DFT results

[r2SCAN+rVV10] Ra3As2S8 in C2/c: ΔHf = -1.3 eV atom⁻¹
[PBEsol] BiNi₅Te₃ in Fm-3m: ΔHf = -0.1 eV atom⁻¹